Simulation summary

Q: What does DFT (r2SCAN) give for hexagonal SnPt?
A: The DOS near EF (about ±0.4 eV) is 0.360 states/eV per atom.

Q: What does OFR2 give for I substituting for Te in Y2TeS [R3m] (1 in 13) (remark: doubtful: the average over energy may be far from the value at the Fermi level itself, and can even change the other way)?
A: The DOS near EF (about ±0.4 eV) is 0.393 states/eV per atom.

Q: What does optB86b-vdW give for Sn6Au3NiPd2 [C2/m]?
A: The DOS near EF (about ±0.4 eV) is 0.405 states/eV per atom.

Task: estimate the optB86b-vdW result for Hg substituting for Al in NbWAlC [P-3m1] (1 in 8).
Answer: DOS near EF (about ±0.4 eV) 0.427 states/eV per atom

Task: estimate the DFT (r2SCAN) result for the neutral phosphorus self-interstitial in Ni2ScP2 [P-3m1] (periodic cell with 30 atoms).
Answer: DOS near EF (about ±0.4 eV) 0.577 states/eV per atom

Task: estimate the r2SCAN-L result for a beryllium substitutional in gold [Im-3m] (1-in-32 replacement).
Answer: DOS near EF (about ±0.4 eV) 0.290 states/eV per atom

Q: What does DFT (LDA) give for a neutral silicon vacancy in Ni2YSiP [I4mm] (periodic cell with 25 atoms)?
A: The DOS near EF (about ±0.4 eV) is 0.568 states/eV per atom.

Q: What does DFT (r2SCAN) give for Au substituting for Co (site 1 of 4) in Co4Si5 [P21/m] (1 in 16)?
A: The DOS near EF (about ±0.4 eV) is 0.235 states/eV per atom.

Task: estimate the DFT (r2SCAN) result for a neutral scandium vacancy (15-fold site) in PtSc3C [Imma] (periodic cell with 30 atoms).
Answer: DOS near EF (about ±0.4 eV) 0.695 states/eV per atom

Task: estimate the DFT-PBEsol result for W substituting for Zr (site 1 of 3) in Zr5Ti3N8 [P4/mmm] (10% W).
Answer: DOS near EF (about ±0.4 eV) 0.395 states/eV per atom

Q: What does DFT (LDA) give for Ga2PtMg6 [P-62m]?
A: The DOS near EF (about ±0.4 eV) is 0.346 states/eV per atom.

Q: What does WC give for a neutral titanium vacancy in Ti4HfN4 [I4/m] (periodic cell with 36 atoms)?
A: The DOS near EF (about ±0.4 eV) is 0.417 states/eV per atom.